Calculated properties

Sc3Co6ZnIn2 (C2/m, no. 12)
functional: BEEF-vdW
formation energy: -0.2 eV per atom

Sr3PbSe4 (P4/mmm, no. 123)
functional: r2SCAN
formation energy: -2.0 eV per atom